When manganese substituting for gallium in beta-gallium sesquioxide (octahedral Ga site, charge +1, 3 unpaired electrons) is calculated with DFT (r2SCAN), the distance from Mn to O (the 5th to 6th nearest O) is 1.98 Å and the stretching force constant between Mn and O (the 5th to 6th nearest O) is 3.5 eV/Å².
We ran DFT (r2SCAN) on manganese substituting for hafnium in monoclinic hafnium(IV) oxide (space group No. 14) (charge -2, 5 unpaired electrons) and found that its distance from Mn to O (the nearest O) is 2.08 Å, its stretching force constant between Mn and O (the nearest O) is 3.9 eV/Å², its distance from Mn to O (the 2nd nearest O) is 2.10 Å, its stretching force constant between Mn and O (the 2nd nearest O) is 3.1 eV/Å², its distance from Mn to O (the 3rd nearest O) is 2.20 Å and its stretching force constant between Mn and O (the 3rd nearest O) is 1.1 eV/Å².
When manganese substituting for zinc in IGZO (ZnInGaO4) (space group No. 160) (ordered model, charge +1, 4 unpaired electrons) is calculated with DFT (r2SCAN), the distance from Mn to O (the nearest O) is 1.89 Å, the stretching force constant between Mn and O (the nearest O) is 8.6 eV/Å², the distance from Mn to O (the 2nd to 4th nearest O) is 1.98 Å, the stretching force constant between Mn and O (the 2nd to 4th nearest O) is 4.5 eV/Å², the distance from Mn to O (the 5th nearest O) is 2.05 Å and the stretching force constant between Mn and O (the 5th nearest O) is 2.5 eV/Å².